Simulation summary

compound	system	method	remark	result
bare Co(0001) surface	Cl atom (bonded to Ti, and to Co of the surface; one of 2 alike) of intact adsorbed TiCl4, coverage = 1.19/nm2	r2SCAN ΔSCF on r2SCAN+rVV10 geometries	its lab check passed, but had no case like this	core-level Cl 2p3/2 binding energy (from the Fermi level, calibrated to one measured line) 198.36 eV
wurtzite ZnO(101̄0) hydroxylated to 3.0 terminal and 3.0 bridging OH plus 3.0 adsorbed H₂O per nm²	Cl atom (bonded to Zn of the surface; accepting 2 H bonds from O) of reacted MoO2Cl2 (split into ClHMoO3 (with OH from the slab, with no bond to the surface) and Cl (on Zn)), coverage = 0.75/nm2	PBEsol ΔSCF on r2SCAN+rVV10 geometries	its lab check passed, but had no case like this; other products may be lower	core-level Cl 2p3/2 binding energy (from the vacuum level of the adsorbate-free surface, calibrated to one measured line) 203.31 eV
fluorine-passivated Si(100)-2×1 surface with a single F on every dimer atom	Cl atom (bonded to Al; Cl-Al 2.12 Å; one of 2 alike) of intact adsorbed AlCl3, coverage = 0.85/nm2	PBEsol ΔSCF on r2SCAN+rVV10 geometries	its lab check passed, but had no case like this; at best metastable, as a reacted form is lower	core-level Cl 2p3/2 binding energy (from the vacuum level of the adsorbate-free surface, calibrated to one measured line) 204.91 eV
bare Al(111)	Cl atom (in Cl3Ti; bonded to Ti) of the adsorbed product of the step TiCl4 → TiCl3* + Cl*, coverage 0.91 per nm²	r2SCAN ΔSCF on r2SCAN+rVV10 geometries	its lab check passed, but had no case like this; the product may have lower forms	core-level Cl 2p3/2 binding energy (from the Fermi level, calibrated to one measured line) 198.35 eV
bare β-Si₃N₄ (0001) surface	Cl atom (bonded to N of the surface) of reacted ClF3 (split into Cl (on N) and 3 × F (on Si)), coverage = 0.67/nm2	r2SCAN ΔSCF on r2SCAN+rVV10 geometries	its lab check passed, but had no case like this; the surface is metastable, as it has a lower form; other products may be lower; less sure, as electrons probably drifted into a level that the hole pulls down	core-level Cl 2p3/2 binding energy (from the vacuum level of the adsorbate-free surface, calibrated to one measured line) 206.24 eV
bare Cu(111) surface	Cl atom (bonded to P; one of 3 alike) of intact adsorbed POCl3, coverage = 1.14/nm2	RPBE ΔSCF on r2SCAN+rVV10 geometries	its lab check passed, but had no case like this; at best metastable, as a reacted form is lower	core-level Cl 2p3/2 binding energy (from the Fermi level, calibrated to one measured line) 200.32 eV
clean NiSi(010) surface (indexed in Pnma with b as the shortest axis)	Cl atom (bonded to W) of intact adsorbed WCl5, coverage = 0.89/nm2	RPBE ΔSCF on r2SCAN+rVV10 geometries	its lab check passed, but had no case like this; the thin slab distorts; the surface is metastable, as it has a lower form; at best metastable, as a reacted form is lower; a charge-transfer final state, so the main line may lie higher	core-level Cl 2p3/2 binding energy (from the Fermi level, calibrated to one measured line) 197.85 eV
hydroxylated (1̄11) surface of monoclinic ZrO₂ with 4.5 bridging OH groups per nm²	Cl atom (bonded to Mo, and to Zr of the surface; one of 2 alike) of intact adsorbed MoOCl4, coverage = 0.75/nm2	r2SCAN ΔSCF on r2SCAN+rVV10 geometries	its lab check passed, but had no case like this; a bond of the surface opens	core-level Cl 2p3/2 binding energy (from the vacuum level of the adsorbate-free surface, calibrated to one measured line) 203.07 eV
clean Si-Co-Si trilayer-terminated CoSi₂(111)	Cl atom (in Cl2MoO; bonded to Mo, and to Si of the surface) of reacted MoOCl4 (split into Cl2MoO (on Co and Si), Cl (on Si) and Cl (on Co and Si)), coverage = 0.91/nm2	RPBE ΔSCF on r2SCAN+rVV10 geometries	its lab check passed, but had no case like this; other products may be lower	core-level Cl 2p3/2 binding energy (from the Fermi level, calibrated to one measured line) 198.45 eV